DFT results

compound; symmetry; theory; remark; result; expt.
Pd₄FeP; Cmcm, #63; r²SCAN; the magnetic order is undecided; "largest atom-resolved magnetic moment 3.45 μB; saturation magnetic polarisation Js 0.51 T; magnitude of the spin polarization at the Fermi level 32 %; ferromagnetic stabilization energy relative to the lowest competing magnetic order 0.0 meV per magnetic atom"; -
CaAgFeF6; R-3; r²SCAN; -; atomic volume 15.5 Å^3/atom; -
SbI₃Cl₈; P1̄, #2; HSE06; -; computed E_gap 2.17 eV; -
Ga₂CdSiN₄; I4̄, #82; HSEsol; -; "computed minimum direct band gap 2.94 eV; crystal density 6.15 g cm⁻³"; -
vacancy-ordered double perovskite cesium hexabromopalladate(IV); Fm3̄m, #225; an optimally tuned hybrid with spin-orbit coupling; -; computed E_gap 2.25 eV; band gap 1.6 eV
FeO2; Pbca; r2SCAN+U; -; B0 187 GPa; -
CePt4Al4; Cmme; r²SCAN; -; "crystal density 11.17 g cm⁻³; energy above the lowest-energy combination of other phases 4 meV atom⁻¹; energy of cohesion 5.69 eV per atom; N(EF) 0.52 per eV per atom"; -
Fe₂Mn₃F₁₂; R3̄c, #167; r2SCAN+U; -; E_f -2.70 eV per atom; -